First-principles data

Compound; Symmetry; System; Method; Remark; Result
monoclinic ZrO2; P21/c; C on O's site next to Nb on Zr's site, charge +3, on the O site with 3 Zr at 2.05 to 2.16 Å, atom: Nb with 6 O at 1.96 to 2.29 Å and 1 C at 2.03 Å, part of the defect; HSE06 ΔSCF on r2SCAN geometries; such values missed their lab check, which had only other elements; Nb 3d core-level shift with respect to Nb_Zr in the +1 charge state -0.70 eV
cubic Y2O3; Ia-3, no. 206; H–H complex (H_i–H_i), charge -1, spin 1/2, about C3 symmetry, nucleus: O with 4 Y at 2.25 to 2.31 Å and 1 H at 2.53 Å, 2.53 Å from the atom with the most spin, mean of 3 alike; r2SCAN on HSE06 geometries; this charge is never the stable one; "¹⁷O quadrupolar coupling constant C_Q -0.96 MHz; N↑ − N↓ in the atom's Voronoi cell 0.046 electrons"
initially bare Si(100), with buckled dimers (p(2×2)), after adding 13.5 F per nm²; -; one impact of a neutral 5 eV Cl atom, incident along the normal, aimed at a point 0.1 Å from the highest Si atom, on a line that passes 1.30 Å from F 0.8 Å above the top and 1.50 Å from F 0.6 Å above the top, slab at 0 K, depths below the host's highest atom, negative above it; r2SCAN molecular dynamics; one trajectory, not a mean; "kinetic energy of the impinging particle at a simulation time of 1.3 fs 5.18 eV; kinetic energy of the impinging particle at a simulation time of 13.2 fs 5.14 eV; kinetic energy of the impinging particle at a simulation time of 25.1 fs 4.47 eV; kinetic energy of the impinging particle at a simulation time of 42.4 fs 1.04 eV; kinetic energy of the impinging particle at a simulation time of 44.7 fs 0.67 eV; kinetic energy of the impinging particle at a simulation time of 74.3 fs 0.42 eV"
reaction of adsorbed Ir(hfac) with adsorbed O to give adsorbed Ir(CF3C(O)CC(CF3)O) and adsorbed OH on Ir(100); -; hfac: hexafluoroacetylacetonate; harmonic transition-state theory on rev-vdW-DF2; this method missed its lab check on barriers; "log10(k_f/s⁻¹) at 200 °C, per site at unit coverages 3.8; log10(k_f/s⁻¹) at 300 °C, per site at unit coverages 5.5; log10(k_f/s⁻¹) at 400 °C, per site at unit coverages 6.7; log10 k_b (s⁻¹ per site, unit coverages) at 300 °C 1.7"
freestanding 2H-phase WS2 monolayer with one W atom replaced by Ti under 2% in-plane biaxial tension; -; -; DFT-HSE06; "a charge is only barely stable; such values missed their lab check"; "ε(-2/-1) − E_v 1.84 eV; E_c − ε(-2/-1) 0.04 eV; vacuum-referenced (-1/-2) charge transition level -4.19 eV"
single interstitial Pt atom in a-Ru46W28N26; -; relaxed from the largest voids, mean over sites; PBEsol on r2SCAN geometries; "the same calculation in r2SCAN missed its lab check; a learned potential made the glass; an estimate, as the glass settled further at some sites; single hops understate the barrier to diffusion"; solution energy at the transition state of the lowest-barrier hop (bulk Pt reference) 1.58 eV
reaction Cu(dmap)2* → Cu(dmap)* + dmap* on Al-terminated θ-CuAl2(001) precovered with 21.9 Cu per nm²; -; 1.83 nm² cell, dmap: 1-dimethylamino-2-propoxide; r2SCAN+rVV10//rev-vdW-DF2; "the same calculation in rev-vdW-DF2 missed its lab check on clean surfaces' barriers; the layer has a lower arrangement that the search missed; the saddle has no imaginary mode on a rigid slab; the layer rearranges into a lower form than its reference; the layer is metastable; the clean surface was searched harder than the layer; the clean surface's value is doubtful"; TS energy shift, covered minus clean surface, gas-referenced 0.26 eV
α-cristobalite SiO2(101) with a single-silanol surface concentration of 4.9 × 10¹⁴ cm⁻²; -; "reaction O-GaMe2* + AcOH → O-GaMe(OAc)* + CH4 (co-reactant's ligand exchange; following O-H* + GaMe3 → O-GaMe2* + CH4; the grafted Ga is bonded to one O and one OH of the surface), 1.63 nm² cell"; HSE06-D3(BJ)//r2SCAN+rVV10 with a CCSD(T) cluster correction; "not checked against measurements; includes a rearrangement after desorption"; energy of desorption of the volatile reaction product -0.18 eV
aqueous Sc-N scission with HCl as the etching species (Sc(OH)2(H2O)-NHSc(OH)2(H2O) cluster for ScN); -; 3 further explicit waters, etchant at 1 mol/L, its parts already together, a path on which the metal first binds the new group; LC-ωPBE-D3(BJ)/SMD//B3LYP-D4; "this method missed its lab check; the change with temperature is unreliable; the metal has fewer neighbors than in many solids, so may react far more easily than its film; the metal may hold too few waters; ωB97M-V's barriers on metals are below measured ones; forms with a further bridge, which can be much lower, were left out"; lg(k/s⁻¹) per bond from Eyring theory at 80 °C and c(preassociated etchant) = 1 mol/L 2.7
layered hexagonal AlN alloyed with Sr and Zr (8.33% and 8.33% of the cation sublattice, respectively), flat layers imposed; -; stress-free, one quasi-random Al40Sr4Zr4N48 cell; DFT-r2SCAN; not checked against measurements; "lattice parameter a 3.411 Å; c lattice parameter 4.362 Å"
the aqueous cleavage of the Si-N bond of Si(NH2)3-NH2 (a cluster model of silicon nitride) by acid hydrolysis with H3O⁺; -; 4 further explicit waters, etchant at 1 mol/L, an alternative to the lowest path found, associative path; ωB97M-V/C-PCM//B3LYP-D4; "this method missed its lab check; a structure keeps a stray imaginary mode; ωB97M-V's Si-N barriers are far below those from measured etch rates"; ΔG‡(25 °C, largest rise from reactants or any earlier minimum) 36.4 kJ/mol
a 3-atom Rh cluster on bare Ge(100), with buckled dimers (p(2×2)); -; lowest form found, including any reaction with the surface; r2SCAN+rVV10; "this method missed its lab check; an atom lies within the surface; the lowest form lies wholly beneath the top layer; it reacts with the surface, and a lower structure may well be missing"; "cluster binding energy per atom vs. separated adatoms on the surface (positive = bound) -0.29 eV; energy per atom above the bulk-metal reference 0.03 eV"
wet-etch step in which aqueous F⁻ breaks the Ga-N bond of the GaN cluster model GaF2(H2O)-NHGa(OH)2(H2O); -; 3 further explicit waters, etchant at 1 mol/L, a path on which the metal first binds the new group; ωB97M-V/C-PCM//B3LYP-D4; "this method missed its lab check; includes the metal's uptake of water; the metal may hold too few waters; forms with a further bridge, which can be much lower, were left out"; "complexation free energy at 25 °C (reactant complex minus separated reactants) -30.8 kJ/mol; ΔG‡(TS1) vs. separated reactants (Ga–F formation, 25 °C) -7.3 kJ/mol; G_rel of the intermediate after coordination of a new non-water ligand to the metal and before bond cleavage (25 °C, reference: separated reactants) -36.5 kJ/mol; free energy of the second transition state (Ga–N bond breaking) relative to the isolated reactants at 25 °C 22.9 kJ/mol; Gibbs energy ΔG of the post-reactive complex relative to the reactants at infinite separation (25 °C) -42.9 kJ/mol"
In-Ga-O in the amorphous phase (In:Ga at. ratio 3:1); -; O atom (bonded to 2 In and 1 Ga at 1.90 to 2.18 Å) (the lower in coupling of 2 such), defect-free, quenched sample 8; DFT-r2SCAN; "such values missed their lab check; a learned potential made the glass; the sign means little, as η is near 1"; "NQCC C_Q for ¹⁷O -3.09 MHz; asymmetry η_Q of the quadrupole coupling tensor 0.99"
gaseous MnCp(CO)2(NCMe)⁻; -; doublet, in loosely held pieces, anion of: (acetonitrile)dicarbonyl(cyclopentadienyl)manganese; ωB97X-D3(BJ); -; "Hirshfeld partial charge on manganese -0.03 e; Hirshfeld N_α − N_β for the Mn atom 1.28"
amorphous SiC:H dielectric whose H atomic fraction is 42% (represented by Si40C44H60); -; reaction Si-C + HCl → Si-Cl + H-C of one molecule with one Si-C bond, at one 1.92 Å bond picked as typical, with the attacked Si bonded to 4 C, and the leaving C to 2 H and 2 Si at angles of 103°, 109° and 120° to the bond; PBE0-D3(BJ) on r2SCAN+rVV10 geometries; the glass is a bond-switching model; "calculated Γ-point band gap of the cell before the molecule is introduced 4.47 eV; calculated reactant-state energy gap of the cell at the Gamma point (molecule alongside) 4.48 eV; calculated gamma-point energy gap of the simulation cell at the TS geometry 4.42 eV; calculated product-state energy gap of the cell at the Gamma point 4.17 eV"